DFT results

Formula, Case, Theory, Remark, "Piezoelectric constant d33,f of a clamped film (along c) [pm/V]"
hexagonal wurtzite Al0.75Sc0.25N having Mg on 18.8% of its cation sites and compensating vacancies on 6.25% of its N sites, "fully relaxed, single Al27Sc12Mg9N45 SQS, single domain", r2SCAN meta-GGA, the same calculation in r2SCAN+rVV10 missed its lab check, 32.69